Computed values

1. amorphous InGaZnO4, O atom (neighbours Ga at 1.87 Å (which has 5 O), Zn at 2.03 Å (4 O), In at 2.13 Å (5 O); 3.3 Å from the defect) at an O vacancy (charge +1; the missing O was bonded to 3 In and 1 Zn; nearest metals In at 2.1 Å, In at 2.3 Å, In at 2.4 Å, Zn at 2.4 Å and Zn at 3.0 Å): HSE06 on r²SCAN geometries (remark: not checked against measurements; a learned potential made the glass; it may ionize in a larger cell; this form is never the stable one in HSE06) ¹⁷O Fermi contact term -42.8 MHz, principal ¹⁷O hyperfine coupling constant of smallest magnitude -31.3 MHz, intermediate-magnitude principal value of the ¹⁷O hyperfine tensor -31.4 MHz, ¹⁷O hyperfine tensor eigenvalue of greatest magnitude -65.7 MHz